Compound & Space group & Theory & Remark & Magnetic moment [μ_B/atom] \\
\hline
Ni2GaAl3O8 & C2221 & DFT-r2SCAN & - & 0.00 \\
CuSbAs$_{2}$ & I-42d, #122 & r2SCAN+rVV10 & - & 0.00 \\
Tl$_{2}$Ca$_{2}$O$_{5}$ & Cmc2$_{1}$, #36 & DFT-r2SCAN & - & 0.00 \\
CaInO(AsO$_{4}$) & P2$_{1}$/c, #14 & r2SCAN+U+rVV10 & - & 0.00 \\
Cr$_{3}$MnAl$_{2}$ & P4mm, #99 & DFT-PBEsol & - & 0.00 \\
AgTeOF$_{5}$ & P-1, #2 & DFT-r2SCAN & - & 0.00 \\
ZnGeC & P2$_{1}$/c, #14 & DFT-r2SCAN & - & 0.00 \\
SrYPd2Bi3 & Cmcm & DFT-r2SCAN & - & 0.00 \\
Nb$_{4}$Cr$_{2}$FeBe$_{6}$ & R-3m, #166 & DFT-r2SCAN & - & 0.00 \\
MnIr$_{3}$Sn$_{2}$ & C2/m, #12 & DFT-r2SCAN & - & 0.00 \\
ThFe$_{2}$GeC & P4mm, #99 & DFT-r2SCAN & - & 0.00 \\
MnFeRu2 & Ama2 & DFT-r2SCAN & - & 0.04 \\
rhombohedral Ni2SnRuO6 & R3 & r2SCAN+U+rVV10 & the magnetic order is undecided & 0.00 \\
Cd17Br32 & R-3 & r2SCAN+rVV10 & - & 0.00 \\
MoAgSi2 & C2/m & DFT-r2SCAN & - & 0.00 \\
Tc$_{2}$ZnSi$_{3}$ & C2, #5 & DFT-r2SCAN & - & 0.00 \\
GaGe14As & F-43m & DFT-r2SCAN & - & 0.00 \\
CuAgBi & I4/mmm, #139 & r2SCAN+rVV10 & - & 0.00 \\
Co$_{2}$Ni$_{3}$ & I4/mmm, #139 & DFT-r2SCAN & - & 1.18 \\
TiW$_{2}$O$_{7}$ & I-4m2, #119 & HSE06+D3 & - & 0.04 \\
ZnMo$_{3}$O$_{7}$ & R3, #146 & DFT-r2SCAN & - & 0.00 \\
PtHfTeSe$_{6}$ & P1, #1 & DFT-r2SCAN & - & 0.00 \\
NiMnO$_{2}$ & Pmma, #51 & r2SCAN+U & - & 0.00 \\
InAl3O6 & P21/c & DFT-r2SCAN & - & 0.00 \\
FeCoNi$_{4}$ & Pmmm, #47 & DFT-r2SCAN & - & 1.24 \\
V$_{2}$NiCu & Pm, #6 & DFT-r2SCAN & - & 0.02 \\
Ga$_{2}$CrO$_{5}$ & C2/c, #15 & r2SCAN+U & - & 0.00 \\
Sr$_{5}$GeP$_{2}$ & C2/c, #15 & DFT-HSE06 & - & 0.00 \\
Zn$_{2}$ZrO$_{4}$ & Pc, #7 & r2SCAN+rVV10 & - & 0.00 \\
LiBe$_{2}$BO$_{4}$ & I-42m, #121 & DFT-r2SCAN & - & 0.00 \\
grattarolaite (Fe$_{3}$O$_{3}$(PO$_{4}$)) & R3m, #160 & r2SCAN+U & - & 0.00 \\
Nb$_{2}$SeS$_{2}$ & P2$_{1}$/m, #11 & optB88-vdW & - & 0.00 \\